r²SCAN+rVV10 run on Ta2WVS8 (space group P3m1) (remark: doubtful) finished: density of states within about 0.4 eV of the Fermi level = 0.390 states/eV per atom, spin polarisation near the Fermi level = -6.00 %
PBEsol run on La2BiTe (space group Cmme) finished: density of states within about 0.4 eV of the Fermi level = 0.524 states/eV per atom, shear modulus (Hill average) = 28.26 GPa, Young's modulus (Hill average) = 72.78 GPa, Poisson's ratio (Hill average) = 0.288, longitudinal speed of sound in a polycrystal = 3.553 km/s, transverse speed of sound in a polycrystal = 1.940 km/s
HSE06 run on Mg4Hf4Cu3AgAu4 (space group P-43m) finished: density of states within about 0.4 eV of the Fermi level = 0.346 states/eV per atom
BEEF-vdW run on HfZr2Ni4Ge4 (space group Immm) finished: density of states within about 0.4 eV of the Fermi level = 0.447 states/eV per atom
r²SCAN run on USSe (space group Pnma), uniaxial [100] strain of +1% finished: density of states within about 0.4 eV of the Fermi level = 0.487 states/eV per atom, spin polarisation near the Fermi level = 95.37 %, largest spin moment on one atom = 1.927 μB
optB88-vdW run on V3Zn (space group Pm-3m), in the ferromagnetic phase finished: density of states within about 0.4 eV of the Fermi level = 1.254 states/eV per atom, spin polarisation near the Fermi level = -2.23 %, largest spin moment on one atom = 0.203 μB
r²SCAN run on ordered Hf3Te0.75S0.25 (space group P1) finished: density of states within about 0.4 eV of the Fermi level = 0.610 states/eV per atom
HSE06 run on NbSn3S7Se (space group R3m) finished: density of states within about 0.4 eV of the Fermi level = 0.239 states/eV per atom